hydroxylated monoclinic ZrO2(-111), with 4.5 bridging OH per nm², surface Zr atom (bonded to 6 O, and to F of the adsorbate; 1.7 Å below the adsorbate-free surface's top heavy atom) beside reacted HF (split into F (on Zr) and H (on O)), coverage 0.75 per nm² / r2SCAN on r2SCAN+rVV10 geometries (remark: other products may be lower) / Bader charge on Zr in the ground state: 2.68 e / Zr Bader charge (core-hole state, incl. hole charge): 2.74 e